DFT results

Task: estimate the r²SCAN+rVV10 result for a neutral Co-on-Ti antisite defect (12-fold site) in Co3NbTi2 (#74) (simulation box of 24 atoms).
Answer: density of states within about 0.4 eV of the Fermi energy 0.683 states/eV per atom, spin polarization around the Fermi energy 9.84 %, M_tot per cell 11.05 μ_B and largest local spin magnetic moment μ_spin 1.665 μ_B

Task: estimate the DFT (PBEsol) result for CsCl-type ZnSc.
Answer: density of states within about 0.2 eV of the Fermi energy 0.970 states/eV per atom and Fermi-surface average of v_F 3.388 10⁵ m/s

Task: estimate the DFT (r2SCAN) result for the Ni5MgP2 (010) surface (#71) (t_film = 15.9 Å).
Answer: average nearest-neighbor distance 2.229 angstrom, slab thickness between the outermost nuclei 14.84 angstrom and shortest interatomic contact 2.099 angstrom

Q: What does r²SCAN+rVV10 give for the Cu3SbTe4 (100) surface (#121) (t_film = 15.1 Å)?
A: The calculated bandgap energy is 0.00 eV.

Task: estimate the SevenNet-l3i5 (machine-learned potential) result for Sn2VBaF8 (#2).
Answer: isotropic shear modulus μ (Hill approximation) 13.34 GPa, E_Hill 33.81 GPa, polycrystalline Poisson's ratio ν (Hill average) 0.267, longitudinal acoustic velocity (polycrystalline average) 3.021 km s⁻¹, aggregate shear-wave velocity V_S 1.702 km s⁻¹ and Θ_D (elastic) 217.7 K

Task: estimate the DFT (r2SCAN) result for a neutral Sn-on-Co antisite (9-fold site) in HfCoSn (P-62c) (36-atom cell).
Answer: density of states within about 0.4 eV of the Fermi energy 0.455 states/eV per atom

Task: estimate the optB86b-vdW result for a (001) film of NaSbS2 (about 11 Å thick, with Tl for the outermost Na).
Answer: IP 4.25 eV

Task: estimate the DFT (PBEsol) result for the (010) surface of Ca3Cu4Si2 (C2/m) (4.0 Å film).
Answer: WF 3.14 eV

Q: What does TASK give for Br substituting for O (4-fold site) in Zn3V2O8 (Cmce) (1 in 16)?
A: The M_tot per cell is 0.993 μ_B and the largest local spin magnetic moment μ_spin is 1.038 μ_B.

Task: estimate the DFT (PBEsol) result for a neutral Ga-on-Y antisite defect in Ga2Zn6Y (#123) (relative to the pure elements, supercell of 36 atoms).
Answer: defect formation enthalpy ΔH_f 3.17 eV

Task: estimate the hybrid DFT (HSE06) result for the ZnPt7Si2 (100) surface (#139) (t_film = 7.9 Å).
Answer: WF 5.13 eV

Task: estimate the hybrid DFT (HSE06) result for Br substituting for O (5-fold site) in BaAl2O4 (P6322) (12.5% Br).
Answer: calculated largest gap near E_F 2.877 eV, calculated energy gap between occupied and unoccupied states 1.436 eV, M_tot per cell 1 μ_B and largest local spin magnetic moment μ_spin 0.068 μ_B
When undoped BaAl2O4 (P63) is measured, the band gap is 5.8 eV (approximate).

Task: estimate the rMS-RPBEl result for the VLuO3 (001) surface (#62) (t_film = 5.1 Å).
Answer: net magnetic moment μ 0.40 μB/atom

Q: What does DFT (r2SCAN) give for the Al2In3P4As (100) surface (#5) (t_film = 13.6 Å)?
A: The average nearest-neighbor distance is 2.417 angstrom, the slab thickness between the outermost nuclei is 12.76 angstrom and the shortest interatomic contact is 2.222 angstrom.

Q: What does hybrid DFT (HSE06) give for a neutral H interstitial in CsKSiH6 (F-43m) (72-atom cell, from the pure elements) (remark: doubtful: it includes the strain energy of another functional's geometry)?
A: The defect formation enthalpy ΔH_f is 1.37 eV.

Task: estimate the DFT (r2SCAN) result for TiZrHfN2 (#8).
Answer: D_calc 8.671 g/cm3, average nearest-neighbor distance 2.114 angstrom, lattice parameter along the a axis 10.10 angstrom, lattice parameter b 4.642 angstrom, c 6.183 angstrom and conventional unit-cell parameter β 114.0 deg